Computed values

r2SCAN+rVV10 predicts that the reaction Zn-O + HF → Zn-F + H-O of one molecule with one Zn-O bond in amorphous InGaZnO4 (at one 1.99 Å bond picked for a low product, with the attacked Zn bonded to 4 O, and the leaving O to 1 Ga, 1 Zn and 1 In at angles of 100° and 116° to the bond, in the product) (remark: a learned potential made the glass; other bonds change too; the molecule falls apart with no barrier) has a Bader atomic charge Q of the attacked zinc centre of 1.30 e, a Bader charge of the leaving oxygen of -1.30 e, a QTAIM charge of the molecule's F atom of -0.79 e and a QTAIM charge of the transferred H atom of 0.66 e.